Computed values

TlCdCsCl6 [P312] by r²SCAN+SOC → average volume per atom 34.9 Å^3/atom